IrP4 (Immm) was studied in DFT-LDA (remark: doubtful: it includes the strain energy of another functional's geometry), where its enthalpy of formation equals 0.03 eV atom⁻¹.